Calculated properties

Compound  System  Functional  Remark  Result
gaseous PhNO2  name: nitrobenzene  binary-encounter-Bethe (BEB) theory on G0W0 levels//ωB97X-D3(BJ)  not checked against measurements  electron-impact total ionization cross section (TICS) at 12 eV 0.576 Å²; electron-impact total ionization cross section (TICS) at 15 eV 2.16 Å²; electron-impact total ionization cross section (TICS) at 20 eV 5.48 Å²; electron-impact total ionization cross section (TICS) at 30 eV 11.0 Å²; electron-impact total ionization cross section (TICS) at 50 eV 16.0 Å²; electron-impact total ionization cross section (TICS) at 70 eV 17.4 Å²
gaseous SH  name: sulfanyl radical  binary-encounter-Bethe (BEB) theory on G0W0 levels//ωB97X-D3(BJ)  not checked against measurements  electron-impact total ionization cross section (TICS) at 12 eV 0.224 Å²; electron-impact total ionization cross section (TICS) at 15 eV 0.851 Å²; electron-impact total ionization cross section (TICS) at 20 eV 1.94 Å²; electron-impact total ionization cross section (TICS) at 30 eV 3.30 Å²; electron-impact total ionization cross section (TICS) at 50 eV 4.20 Å²; electron-impact total ionization cross section (TICS) at 70 eV 4.24 Å²
gaseous AlHCl2  name: dichlorohydridoaluminium  binary-encounter-Bethe (BEB) theory on Hartree-Fock orbitals with an ωB97M-V threshold  not checked against measurements  electron-impact total ionization cross section (TICS) at 12 eV 0.0170 Å²; electron-impact total ionization cross section (TICS) at 15 eV 0.994 Å²
gaseous POCl2  name: dichlorooxophosphorus  binary-encounter-Bethe (BEB) theory on G0W0 levels//ωB97X-D3(BJ)  not checked against measurements  electron-impact total ionization cross section (TICS) at 12 eV 0.0994 Å²; electron-impact total ionization cross section (TICS) at 15 eV 1.02 Å²; electron-impact total ionization cross section (TICS) at 20 eV 3.47 Å²; electron-impact total ionization cross section (TICS) at 30 eV 7.02 Å²; electron-impact total ionization cross section (TICS) at 50 eV 10.1 Å²; electron-impact total ionization cross section (TICS) at 70 eV 10.8 Å²
gaseous SiCl3(OAc)  name: (acetato)trichlorosilane  binary-encounter-Bethe (BEB) theory on G0W0 levels//ωB97X-D3(BJ)  not checked against measurements  electron-impact total ionization cross section (TICS) at 12 eV 0.0470 Å²; electron-impact total ionization cross section (TICS) at 15 eV 1.65 Å²; electron-impact total ionization cross section (TICS) at 20 eV 5.98 Å²; electron-impact total ionization cross section (TICS) at 30 eV 12.5 Å²; electron-impact total ionization cross section (TICS) at 50 eV 18.2 Å²; electron-impact total ionization cross section (TICS) at 70 eV 19.5 Å²
gaseous AlCl2(NCO)  name: dichloro(isocyanato)aluminium  binary-encounter-Bethe (BEB) theory on G0W0 levels//ωB97X-D3(BJ)  not checked against measurements  electron-impact total ionization cross section (TICS) at 12 eV 0.0302 Å²; electron-impact total ionization cross section (TICS) at 15 eV 1.25 Å²; electron-impact total ionization cross section (TICS) at 20 eV 4.29 Å²; electron-impact total ionization cross section (TICS) at 30 eV 8.70 Å²; electron-impact total ionization cross section (TICS) at 50 eV 12.4 Å²; electron-impact total ionization cross section (TICS) at 70 eV 13.3 Å²
gaseous Zr(NCO)(OMe)3  name: (isocyanato)trimethoxozirconium  binary-encounter-Bethe (BEB) theory on G0W0 levels//ωB97X-D3(BJ)  not checked against measurements  electron-impact total ionization cross section (TICS) at 12 eV 0.720 Å²; electron-impact total ionization cross section (TICS) at 15 eV 2.65 Å²; electron-impact total ionization cross section (TICS) at 20 eV 7.49 Å²; electron-impact total ionization cross section (TICS) at 30 eV 14.8 Å²; electron-impact total ionization cross section (TICS) at 50 eV 21.5 Å²; electron-impact total ionization cross section (TICS) at 70 eV 23.4 Å²